* alpha-Ga$_2$O$_3$, Cu$_{\mathrm{Ga}}$ center, neutral defect with 2 unpaired electrons: r2SCAN meta-GGA smallest eigenvalue of the on-site force-constant matrix of Cu 16.7 eV/Å², intermediate principal value of the onsite force-constant tensor Φ$_{ii}$ of the copper atom 18.9 eV/Å², on-site IFC of Cu (stiffest axis) 18.9 eV/Å²